Calculated properties

Calculations on the reaction BH3(g) → BH2* + H* (dissociative adsorption) at the two atoms of one dimer (bare Ge and bare Ge) on clean Ge(001)-2x1 (2.56 nm² surface cell) with r2SCAN+rVV10 (remark: other bonds change too) yield a product-state bond length of the newly formed B–Ge bond of 1.99 Å and a product-state bond length of the newly formed H–Ge bond of 1.55 Å.
With HSE06 on r2SCAN geometries, we obtain for an O atom (bonded to 1 In, 2 Ga and 1 Zn; 3.34 Å from the defect) at interstitial H (charge +1; as a hydroxyl; nearest metals Ga at 2.3 Å, Zn at 2.6 Å, Zn at 2.7 Å, Ga at 2.9 Å and In at 3.1 Å) in reduced-density amorphous InGaZnO4 (ρ = 5.53 g cm⁻³) (remark: such values missed their lab check; a learned potential made the glass) a ¹⁷O C_Q of 3.01 MHz.
Calculations on the gas-phase dissociative ionization e⁻ + MeNHNH2 → CH3NNH2 + H⁺ + 2 e⁻ (parent molecule: methylhydrazine) with CCSD(T)//ωB97X-D3(BJ) yield a thermodynamic energy threshold E_thr at 0 K of 16.94 eV.
With PBEsol, we obtain for tetragonal ZrO2:La,Ta (P42/nmc, 12.5% La and 12.5% Ta relative to all cations) (relaxed lattice parameters and positions (zero stress), one Zr24La4Ta4O64 SQS, no configurational averaging) (remark: the same calculation in r2SCAN+rVV10 missed its lab check; the tetragonal cell is distorted, and is tetragonal only on average) an orientationally averaged static dielectric constant, clamped cell of 42.9, a lowest eigenvalue of the clamped static dielectric tensor of 28.0, an intermediate principal clamped static permittivity ε^S of 48.5 and a largest eigenvalue of the static dielectric tensor at fixed strain of 52.3.